Calculated properties

When Rb2BaIrO4 (P-4m2) is calculated with r²SCAN, the net magnetic moment μ is 0.0 μB/atom.

We ran r2SCAN+D3(BJ) on Mo3S7TeV (P3m1) and found that its net magnetic moment μ is 0.1 μB/atom.

We ran r2SCAN-L on Ge2NpRh2 (I4/mmm) ((110) in-plane biaxial strain of +1.5%) and found that its net magnetic moment μ is 0.9 μB/atom.

We ran r²SCAN on AlMnNbPt (F-43m) and found that its net magnetic moment μ is 0.7 μB/atom.

When PdRu5Ge3 (Amm2) (on the lattice of PdPt5Ge3) is calculated with SCAN+rVV10, the net magnetic moment μ is 0.3 μB/atom.

When CoInMn2N (P4/mmm) ((001) in-plane biaxial strain of -1%) is calculated with GGA-PBEsol, the net magnetic moment μ is 0.7 μB/atom.

When Cl6OsTl (R-3m) is calculated with HSE, the net magnetic moment μ is 0.0 μB/atom.

We ran GGA-PBEsol on CoPd5 (P-6m2) (+1.6% biaxial strain in the (0001) plane, other dimensions held) and found that its net magnetic moment μ is 0.6 μB/atom.